First-principles data

Compound, Space group, Case, expt., Method, Result
InGaZnO4 (indium gallium zinc oxide), R3m, +0.5% biaxial strain in the (10-10) plane, "InGaZnO4 (amorphous): electron mobility 15 cm²/(V s) (Hall mobility, high-quality film, as deposited, 3-5e19 carriers per cm3)", PBEsol on HSE06 bands + SOC, "electron mobility at 300 K (mean over directions) 330.5 cm²/(V s); electron mobility at 300 K (in the strained plane, on average) 322.0 cm²/(V s); electron mobility at 300 K (normal to the strained plane) 347.6 cm²/(V s)"
ZnTe (zinc telluride), P6_422, -2.4% uniaxial strain along [1-100], "ZnTe (F-43m): hole mobility 100 cm²/(V s) (300 K, p-type); unstrained ZnTe (sphalerite, F-43m): electron mobility 340 cm²/(V s) (298 K)", PBEsol on HSE06 bands + SOC, "electron mobility at 300 K (mean over directions) 570.0 cm²/(V s); electron mobility at 300 K (along the stress) 472.2 cm²/(V s); electron mobility at 300 K (across the stress, on average) 619.0 cm²/(V s); hole mobility at 300 K (mean over directions) 140.1 cm²/(V s); hole mobility at 300 K (along the stress) 49.59 cm²/(V s); hole mobility at 300 K (across the stress, on average) 185.3 cm²/(V s)"
GeSnS4, I-4, -, -, PBEsol on HSE06 bands + SOC, electron mobility at 300 K (mean over directions) 78.56 cm²/(V s); electron mobility at 300 K (in the basal plane) 83.75 cm²/(V s); electron mobility at 300 K (along c) 68.19 cm²/(V s); hole mobility at 300 K (mean over directions) 17.01 cm²/(V s); hole mobility at 300 K (in the basal plane) 14.60 cm²/(V s); hole mobility at 300 K (along c) 21.84 cm²/(V s)
scandium gallium nitride (Sc3GaN4), Pmmm, +0.8% biaxial strain in the (010) plane, -, PBEsol on HSE06 bands + SOC, "electron mobility at 300 K (mean over directions) 362.5 cm²/(V s); electron mobility at 300 K (in the strained plane, on average) 498.6 cm²/(V s); electron mobility at 300 K (normal to the strained plane) 90.38 cm²/(V s); hole mobility at 300 K (mean over directions) 185.2 cm²/(V s); hole mobility at 300 K (in the strained plane, on average) 211.3 cm²/(V s); hole mobility at 300 K (normal to the strained plane) 132.9 cm²/(V s)"